First-principles data

[r²SCAN on HSE06 geometries] monoclinic hafnium oxide, (N_i + Ta_Hf) complex, spin-1/2 center with charge +1 and roughly C1 symmetry (remark: this charge is never the stable one): net spin on all the Hf atoms = 0.02 electrons, net spin on all the N atoms = 0.53 electrons, net spin on all the O atoms = 0.48 electrons, net spin on all the Ta atoms = -0.02 electrons